Within MACE-MPA-0 (machine-learned potential), C2 Cr4 Ge3 La2 Si1 (I4mm) (remark: doubtful: the cell and its end members may not have kept one structure) is found to have a LaCr$_2$Si$_2$C–LaCr$_2$Ge$_2$C mixing energy (P4/mmm endmembers as reference) of 2.189 meV per atom.